{"compound": "Si(100)-(2×1), with one F on each dimer atom", "system": "one impact of a neutral 5 eV F atom, incident along the normal, on a line that passes 1.31 Å from Si 2.5 Å below the top and 0.63 Å from Si 3.9 Å below the top, slab at 0 K, depths below the host's highest atom, negative above it", "method": "r2SCAN molecular dynamics", "remark": "one trajectory, not a mean", "ΔE_pot(t = 1.2 fs) [eV]": -0.24, "ΔE_pot(t = 9.9 fs) [eV]": -0.25, "ΔE_pot(t = 18.5 fs) [eV]": -0.25, "ΔE_pot(t = 27 fs) [eV]": -0.40, "ΔE_pot(t = 35.4 fs) [eV]": -1.04, "ΔE_pot(t = 43.3 fs) [eV]": -2.08}
{"compound": "clean amorphous InGaZnO4 surface", "system": "one impact of a neutral 15 eV Ar atom, normal incidence, aimed 0.1 Å from the highest In atom, on a line passing 1.69 Å from O at the top and 0.10 Å from In 1.2 Å below the top, slab at 0 K, depth measured below the host's highest atom, negative above it", "method": "r2SCAN molecular dynamics", "remark": "one trajectory, not a mean; a learned potential made the glass", "ΔE_pot(t = 1.3 fs) [eV]": -0.03, "ΔE_pot(t = 8.9 fs) [eV]": 0.03, "ΔE_pot(t = 16.6 fs) [eV]": 0.58, "ΔE_pot(t = 24.6 fs) [eV]": 3.11, "ΔE_pot(t = 34.4 fs) [eV]": 10.71, "ΔE_pot(t = 38.1 fs) [eV]": 8.41}
{"compound": "free monolayer of h-BN", "system": "one impact of a neutral 25 eV Cl atom, incident along the normal, on a line that passes 0.71 Å from B at the top and 0.73 Å from N at the top, slab at 0 K, depths below the host's highest atom, negative above it", "method": "r2SCAN molecular dynamics", "remark": "one trajectory, not a mean", "ΔE_pot(t = 52.8 fs) [eV]": 16.05, "ΔE_pot(t = 93.8 fs) [eV]": 13.36, "ΔE_pot(t = 129.8 fs) [eV]": 13.64, "ΔE_pot(t = 161 fs) [eV]": 11.15, "ΔE_pot(t = 241.3 fs) [eV]": 10.43, "ΔE_pot(t = 283.2 fs) [eV]": 9.43}
{"compound": "adsorbate-free TiN(100)", "system": "one impact of a neutral 50 eV Ar atom, incidence angle 0°, b = 1.08 Å from the topmost N and b = 1.12 Å from Ti 0.2 Å below the top, T_slab = 0 K, depth below the uppermost host atom, negative above", "method": "r2SCAN molecular dynamics", "remark": "one trajectory, not a mean", "ΔE_pot(t = 31.8 fs) [eV]": 20.35, "ΔE_pot(t = 97.5 fs) [eV]": 30.70, "ΔE_pot(t = 138 fs) [eV]": 22.06, "ΔE_pot(t = 160.3 fs) [eV]": 21.63, "ΔE_pot(t = 194.3 fs) [eV]": 21.55, "ΔE_pot(t = 236.7 fs) [eV]": 19.17}
{"compound": "(101)-oriented α-cristobalite SiO2 with surface chlorine at an areal density of 4.9 × 10¹⁴ cm⁻²", "system": "one impact of a neutral 25 eV Ar atom, perpendicular incidence, target point 0.1 Å from the highest Si, line 0.79 Å from Cl lying 1.9 Å above the top and 0.10 Å from Si lying at the top, substrate at 0 K, depth zero at the host's highest atom and negative above it", "method": "r2SCAN molecular dynamics", "remark": "one trajectory, not a mean", "ΔE_pot(t = 357.5 fs) [eV]": 10.50}
{"compound": "β-Si3N4(0001) with 6.0 NH2 and 6.0 NH per nm² after 4.0 NH2 per nm² were exchanged for F", "system": "one impact of a neutral 50 eV Ar atom, normally incident, aimed 1.43 Å from F at depth 0.2 Å and 1.64 Å from H at depth 0.8 Å, substrate temperature 0 K, depths relative to the highest substrate atom, negative above it", "method": "r2SCAN molecular dynamics", "remark": "one trajectory, not a mean", "ΔE_pot(t = 33.7 fs) [eV]": 17.19, "ΔE_pot(t = 74.9 fs) [eV]": 35.98, "ΔE_pot(t = 164.5 fs) [eV]": 27.20, "ΔE_pot(t = 238.1 fs) [eV]": 23.18, "ΔE_pot(t = 312.4 fs) [eV]": 19.69}
{"compound": "dimerized Si0.5Ge0.5(100) (2×1) with one Cl adsorbed on every dimer atom", "system": "one impact of a neutral 50 eV Kr atom, impinging normally, impact parameters 0.53 Å (Cl, 2.0 Å above the top) and 1.22 Å (Ge, at the top), slab 0 K, depth below the host's uppermost atom, negative if above", "method": "r2SCAN molecular dynamics", "remark": "one trajectory, not a mean", "ΔE_pot(t = 35.6 fs) [eV]": 22.01, "ΔE_pot(t = 48.1 fs) [eV]": 5.60, "ΔE_pot(t = 110 fs) [eV]": 23.81, "ΔE_pot(t = 201.1 fs) [eV]": 26.72, "ΔE_pot(t = 297.1 fs) [eV]": 19.05, "ΔE_pot(t = 417.1 fs) [eV]": 19.14}
{"compound": "bare Cu(111)", "system": "one impact of a neutral 50 eV Ar atom, incident at 30° from the normal, on a line that passes 0.44 Å from Cu at the top and 1.77 Å from Cu at the top, slab at 0 K, depths below the host's highest atom, negative above it", "method": "r2SCAN molecular dynamics", "remark": "one trajectory, not a mean", "ΔE_pot(t = 130.2 fs) [eV]": 19.76, "ΔE_pot(t = 213.9 fs) [eV]": 13.22}
{"compound": "Mo(110) with 0.5 ML O in threefold hollows, (2×1)", "system": "one impact of a neutral 50 eV Ar atom, incident at 55° from the normal, on a line that passes 1.28 Å from O 1.1 Å above the top and 1.56 Å from Mo at the top, slab at 0 K, depths below the host's highest atom, negative above it", "method": "r2SCAN molecular dynamics", "remark": "one trajectory, not a mean", "ΔE_pot(t = 145.4 fs) [eV]": 11.82, "ΔE_pot(t = 350.6 fs) [eV]": 8.43}
{"compound": "amorphous HfO2 slab, bare before O was replaced by 2 F at 0.8 per nm²", "system": "recoil ejection of HfF from the surface, 20.49 eV recoil along the outward surface normal applied to HfF as a unit, bridging ligands included, 5 Hf-O and 1 F-Hf surface bonds, Hf 1.08 Å beneath the topmost atom, 1.19 nm² supercell, T = 0 K, single MD trajectory", "method": "r2SCAN molecular dynamics", "remark": "a learned potential made the glass", "ΔE_pot(t = 108.02 fs) [eV]": 11.06, "ΔE_pot(t = 136.25 fs) [eV]": 13.33, "ΔE_pot(t = 163.72 fs) [eV]": 13.56, "ΔE_pot(t = 194.13 fs) [eV]": 15.14, "ΔE_pot(t = 233.54 fs) [eV]": 14.74}